Computed values

Compound; Space group; Method; Remark; Result
Y₂AgZn₄Al₃; P4̄m2, #115; r2SCAN; metallic, and in good metals electrons carry most of the heat; "bulk modulus divided by modulus of rigidity 2.08; longitudinal wave velocity 4.98 km/s; shear wave velocity 2.70 km/s; mean sound velocity vm 3.01 km/s; characteristic Debye temperature Θ 339 K; lower limit of lattice thermal conductivity 0.82 W/m·K"
Ti₂Fe₂CoPtAl₂; P4̄m2, #115; r2SCAN; -; magnetic moment 0.00 μB/atom